Simulation summary

interstitial H near the interface of pseudomorphic Ge on Si(001), 6.8 Å into the Si from interface 1, bonded to 2 Si at charge +1, bonded to 1 Si at charge -1 by r2SCAN (remark: one site in one model; one charge is only metastable; the same calculation in HSE06 missed its lab check) -> transition level above valence band of Ge (+1/0) -0.28 eV, transition level above valence band of Ge (+1/-1) -0.36 eV, transition level above valence band of Ge (0/-1) -0.43 eV
MgZnO₂ (Pmc2₁) with Sb replacing 3.12% of the Zn atoms, a dopant density of 6.6×10²⁰ cm⁻³, ordered alloy, periodic neutral dopants, undoped r2SCAN lattice, site symmetry m, no SOC by TASK on r2SCAN geometries (remark: not checked against measurements; another form is close in energy, and other methods may prefer it) -> Fermi level above the conduction band edge 0.533 eV